## near-interfacial O_i defect in the SiO2-on-4H-SiC(11-20) structure, amorphous SiO2 layer, 0.6 Å away from interface 1, bonded to 2 silicon atom(s) when the charge is +2 and 2 when it is -2
HISS results
remark: one site in one model; a metastable level in HSE06; its rebonding leaves an atom further out short of a bond; the defect moves or rebonds away from this site; its depth differs with its charge; the same calculation in HSE06 missed its lab check
position of the 0/-1 charge transition level relative to the valence-band maximum of 4H-SiC: 3.12 eV